Simulation summary

| compound | space group | case | theory | remark | residual resistivity ρ_↑ of the spin channel parallel to the initial magnetic moments [μΩ·cm] | spin-down residual resistivity (spin antiparallel to the initial moments) [μΩ·cm] |
|---|---|---|---|---|---|---|
| cubic CoAl (cobalt aluminide) | Pm-3m | randomly distributed Al vacancies, 6.1 per 100 lattice sites, i.e. 12% of the Al sublattice, ferromagnetic initialization, static lattice, directionally averaged | LDA + Kubo-Greenwood on PBEsol geometries | not fully relaxed | 84 | 130 |